Computed values

When Sc2PtP (Amm2) is calculated with r2SCAN, the formation energy is -1.42 eV/atom.

When rubidium zinc phosphate (P21) is calculated with r2SCAN, the formation energy is -2.31 eV/atom.

We ran r2SCAN on CoZr2S4 (Cm) and found that its formation energy is -1.49 eV/atom.

We ran r2SCAN+rVV10 on CaBr4 (P-1) and found that its formation energy is -1.36 eV/atom.